DFT results

crystal, case, functional, remark, result
Ruddlesden-Popper-type Ca2HfO4, "stress-free, space group Pbca, the ideal Ruddlesden-Popper cell's axes a ≤ b", PBEsol on r2SCAN+rVV10 geometries, not checked against measurements, site-averaged aa component of the Ca Born effective charge tensor 2.31 e; average Born dynamical charge of Ca along b 2.32 e; mean Z*_cc(Ca) 2.50 e; site-averaged aa component of the Hf Born effective charge tensor 5.51 e; average Born dynamical charge of Hf along b 5.51 e; mean Z*_cc(Hf) 4.83 e
perovskite CaHfO3, "(111) film at +2% biaxial strain, space group P21/c, pseudocubic axes a ≤ b ≤ c", PBEsol on r2SCAN+rVV10 geometries, not checked against measurements, site-averaged aa component of the Ca Born effective charge tensor 2.45 e; average Born dynamical charge of Ca along b 2.45 e; mean Z*_cc(Ca) 2.37 e; site-averaged aa component of the Hf Born effective charge tensor 5.63 e; average Born dynamical charge of Hf along b 5.63 e; mean Z*_cc(Hf) 5.55 e
perovskite-type CaTiO3 incorporating 1 Al on the Ti sublattice and 1 H in the interstices per 8 formula units, "lowest arrangement found, stress-free, space group P1, pseudocubic axes a ≤ b ≤ c", PBEsol on r2SCAN+rVV10 geometries, not checked against measurements, site-averaged aa component of the Ca Born effective charge tensor 2.46 e; average Born dynamical charge of Ca along b 2.44 e; mean Z*_cc(Ca) 2.44 e; site-averaged aa component of the Ti Born effective charge tensor 6.52 e; average Born dynamical charge of Ti along b 6.62 e; mean Z*_cc(Ti) 6.52 e
Ti-site-substituted CaTiO3 in the perovskite structure (2 Sn per 8 f.u.), "one quasi-random cell, stress-free, space group P21, pseudocubic axes a ≤ b ≤ c", PBEsol on r2SCAN+rVV10 geometries, not checked against measurements, site-averaged aa component of the Ca Born effective charge tensor 2.41 e; average Born dynamical charge of Ca along b 2.48 e; mean Z*_cc(Ca) 2.43 e; site-averaged aa component of the Sn Born effective charge tensor 4.14 e; average Born dynamical charge of Sn along b 5.02 e; mean Z*_cc(Sn) 5.11 e
Ruddlesden-Popper Sr3Ti2O7 with Sr-site Ca substitution (x = 4/2 per formula unit), "lowest arrangement found, stress-free, space group Cmc21, the ideal Ruddlesden-Popper cell's axes a ≤ b", PBEsol on r2SCAN+rVV10 geometries, not checked against measurements, site-averaged aa component of the Ca Born effective charge tensor 2.31 e; average Born dynamical charge of Ca along b 2.31 e; mean Z*_cc(Ca) 2.88 e; site-averaged aa component of the Sr Born effective charge tensor 2.58 e; average Born dynamical charge of Sr along b 2.58 e; mean Z*_cc(Sr) 2.18 e
"rs-MgO (16-f.u. supercell, 2 Mg replaced with Ca)", "one quasi-random cell, stress-free, space group Fmmm, pseudocubic axes a ≤ b ≤ c", PBEsol on r2SCAN+rVV10 geometries, not checked against measurements, site-averaged aa component of the Ca Born effective charge tensor 2.31 e; average Born dynamical charge of Ca along b 2.31 e; mean Z*_cc(Ca) 2.28 e; site-averaged aa component of the Mg Born effective charge tensor 1.99 e; average Born dynamical charge of Mg along b 1.99 e; mean Z*_cc(Mg) 2.00 e